Computed values

[HISS+SOC] SrAgBi (F-43m), (110) surface, 12.5 Å film: E_vac − E_CBM = 3.2 eV